Computed values

Q: What does PBEsol + non-self-consistent spin-orbit coupling on rescaled r2SCAN geometries give for a freestanding 1.22 nm thick membrane with (100) surface orientation, made of PtAl [P2$_{1}$3] (10 atomic layers, Al/Pt termination on both surfaces, each cut 0.92 Å above the next Al/Pt layer, ordered H adlayer on the top surface at 4.2 atoms/nm², T = 300 K, transport along the lower-conductance in-plane <100> direction) (remark: not checked against measurements)?
A: The ballistic conductance per width (Fermi level shifted by -0.2 eV) is 4.04 G₀/nm, the ballistic conductance per width (Fermi level shifted by -0.1 eV) is 3.87 G₀/nm, the ballistic conductance per width (Fermi level shifted by +0.1 eV) is 4.62 G₀/nm and the ballistic conductance per width (Fermi level shifted by +0.2 eV) is 4.81 G₀/nm.

Task: estimate the r2SCAN+rVV10 result for the etch step (*O)(*Si)(*SiF)SiF + F2(g) → (*O)(*Si)SiF2 + *SiF2 (F2 breaking the Si-Si dimer bond; O inserted in one of its back bonds) on silicon (100) surface in the 2×1 reconstruction with one fluorine atom at each end of every dimer (lateral cell size: 1.18 nm²) (remark: not checked against measurements).
Answer: reaction energy (from the separated reactants to the product) -8.93 eV

Q: What does rev-vdW-DF2 give for the decomposition of surface-bound CH$_{3}$CHCH$_{2}$ to surface-bound CH$_{2}$CHCH$_{2}$ and H on Si-terminated IrSi(011) (b < a < c) bearing an Si precoverage of 15.3 per nm² (periodic surface cell of 1.57 square nanometres) (remark: this method missed its lab check on clean surfaces' barriers; the surface itself rearranges; the barrier may be too high, as the path starts above the reactants' lowest state; the layer is metastable)?
A: The activation barrier from the adsorbed reactant is 1.63 eV.

Q: What does RPBE-D3//r2SCAN+rVV10 give for pyridine adsorbed on bare monoclinic ZrO2(001) (coverage 0.93 per nm², intact) (remark: the surface is metastable, as it has a lower form; a bond of the surface opens)?
A: The adsorption energy (negative if bound) is -1.57 eV.